When O_Si in ScSi(010) (Sc-terminated, site depth 2.1 Å) (axes c < a < b, O relaxes off the site) is calculated with rev-vdW-DF2, the Δz of O from the topmost clean-surface atoms (positive outward) is -2.91 Å, the deviation of the oxygen atom from the regular lattice position is 0.85 Å, the nearest O–Sc separation is 1.99 Å, the atoms-in-molecules (AIM) charge of oxygen is -1.39 e and the maximum host-atom displacement Δr_max is 0.35 Å.

When atomic oxygen adsorbed on the Al–Co-terminated (110) surface of CoAl (1.5 oxygen atoms per square nanometre, energetically most favourable site) is calculated with rev-vdW-DF2, the Δz of O from the topmost clean-surface atoms (positive outward) is 1.02 Å, the nearest O–Al separation is 1.82 Å, the nearest O–Co separation is 1.95 Å and the atoms-in-molecules (AIM) charge of oxygen is -1.44 e.

When O in place of one Nb atom 3.3 Å below the Si-terminated NbSi2(10-12) surface (O relaxes off the site) is calculated with rev-vdW-DF2, the Δz of O from the topmost clean-surface atoms (positive outward) is -2.15 Å, the deviation of the oxygen atom from the regular lattice position is 1.48 Å, the nearest O–Si separation is 1.77 Å, the atoms-in-molecules (AIM) charge of oxygen is -1.68 e and the maximum host-atom displacement Δr_max is 0.35 Å.

When the transition state for O diffusion into Cu(100) (O coverage 1.7 atoms/nm², between the most stable surface site and the most stable subsurface site up to 2.15 Å deep) is calculated with rev-vdW-DF2, the Δz of O from the topmost clean-surface atoms (positive outward) is -1.38 Å, the nearest O–Cu separation is 1.96 Å and the atoms-in-molecules (AIM) charge of oxygen is -1.05 e.

When one O atom in Nb(110) (substitutional site, top surface layer) (O moves off-site on relaxation) is calculated with rev-vdW-DF2 (remark: metastable, as the impurity lies lower away from the site), the Δz of O from the topmost clean-surface atoms (positive outward) is 0.10 Å, the deviation of the oxygen atom from the regular lattice position is 1.74 Å, the nearest O–Nb separation is 2.05 Å, the atoms-in-molecules (AIM) charge of oxygen is -1.25 e and the maximum host-atom displacement Δr_max is 0.51 Å.

When O in place of one Al atom in the top plane of the Al-terminated θ-CuAl2(001) surface (O relaxes off the site) is calculated with rev-vdW-DF2 (remark: metastable, as the impurity lies lower away from the site), the Δz of O from the topmost clean-surface atoms (positive outward) is -1.44 Å, the deviation of the oxygen atom from the regular lattice position is 1.88 Å, the nearest O–Al separation is 1.80 Å, the atoms-in-molecules (AIM) charge of oxygen is -1.75 e and the maximum host-atom displacement Δr_max is 0.23 Å.

We ran rev-vdW-DF2 on O in place of one Si atom in the top plane of the Si-terminated hexagonal MoSi2(10-11) surface (O moves off-site on relaxation) (remark: metastable, as the impurity lies lower away from the site) and found that its Δz of O from the topmost clean-surface atoms (positive outward) is 0.42 Å, its deviation of the oxygen atom from the regular lattice position is 2.38 Å, its nearest O–Si separation is 1.68 Å, its nearest O–Mo separation is 1.99 Å, its atoms-in-molecules (AIM) charge of oxygen is -1.28 e and its maximum host-atom displacement Δr_max is 0.22 Å.

When the transition state for O diffusion into Ta(110) (O coverage 1.6 atoms/nm², between the most stable surface site and the most stable subsurface site up to 2.15 Å deep) is calculated with rev-vdW-DF2, the Δz of O from the topmost clean-surface atoms (positive outward) is -0.51 Å, the nearest O–Ta separation is 2.00 Å and the atoms-in-molecules (AIM) charge of oxygen is -1.31 e.

We ran rev-vdW-DF2 on subsurface interstitial O under the Si-terminated PtSi(011) surface (axes b < a < c, the most weakly bound atom of an adsorbed layer of 10.1 O atoms/nm² (8 per cell), with the others left on the surface, most stable site up to 2.37 Å deep) (remark: a host atom moved far off its site; metastable, as a structure with a displaced host atom lies over 1 eV lower) and found that its Δz of O from the topmost clean-surface atoms (positive outward) is -1.49 Å, its nearest O–Si separation is 1.76 Å, its nearest O–Pt separation is 2.14 Å, its distance between O and its nearest O neighbour in the adsorbed layer is 2.88 Å and its atoms-in-molecules (AIM) charge of oxygen is -1.47 e.

We ran rev-vdW-DF2 on the O_W defect 3.1 Å beneath the Si-terminated surface of tetragonal WSi2(112) (O moves off-site on relaxation) and found that its Δz of O from the topmost clean-surface atoms (positive outward) is -2.44 Å, its deviation of the oxygen atom from the regular lattice position is 1.28 Å, its nearest O–Si separation is 1.79 Å, its atoms-in-molecules (AIM) charge of oxygen is -1.70 e and its maximum host-atom displacement Δr_max is 0.51 Å.

When the transition state for O diffusion into Ru(0001) (the most weakly bound atom of an adsorbed layer of 5.2 O atoms/nm² (3 per cell), with the others left on the surface, between its most stable site up to 2.15 Å deep and that 2.15 to 4.3 Å deep) is calculated with rev-vdW-DF2, the Δz of O from the topmost clean-surface atoms (positive outward) is -2.03 Å, the nearest O–Ru separation is 1.86 Å, the distance between O and its nearest O neighbour in the adsorbed layer is 3.61 Å and the atoms-in-molecules (AIM) charge of oxygen is -0.92 e.

When one O atom in Pd(100) (substitutional site, top surface layer) (O moves off-site on relaxation) is calculated with rev-vdW-DF2, the Δz of O from the topmost clean-surface atoms (positive outward) is 0.88 Å, the deviation of the oxygen atom from the regular lattice position is 2.39 Å, the nearest O–Pd separation is 1.99 Å, the atoms-in-molecules (AIM) charge of oxygen is -0.69 e and the maximum host-atom displacement Δr_max is 0.13 Å.